Simulation summary

| Crystal | Space group | Functional | Bulk modulus B [GPa] |
|---|---|---|---|
| Ti3Co2Cd | #227 | DFT-r2SCAN | 138 |
| BaLaBiTe | #123 | DFT-r2SCAN | 40 |
| Te2Se | C2/m | r2SCAN+rVV10 | 43 |
| Sc23VO32 | P4/mmm | DFT-r2SCAN | 194 |
| CrGeMoO6 | P42nm | r2SCAN+U | 249 |
| CdAsP | #91 | DFT-r2SCAN | 48 |
| KBa2SrTi2Ta2O12 | #115 | DFT-r2SCAN | 184 |
| Ag6Ge4Si4BP13 | #82 | DFT-r2SCAN | 84 |